{"formula": "clean Ge(100)-p(2×2) with buckled dimers", "case": "surface Ge atom (bonded to 3 Ge, and to F of the adsorbate; 0.5 Å below the adsorbate-free surface's top heavy atom; one of 2 alike) beside reacted F2 (split into 2 × F (on Ge)), adsorbed at a surface density of 0.78 × 10¹⁴ per cm²", "xc": "r2SCAN+rVV10", "remark": "other products may be lower", "shortest Ge–Ge bond length [Å]": 2.46, "largest bond length d(Ge–Ge) [Å]": 2.53, "d(Ge–F_ads) [Å]": 1.76}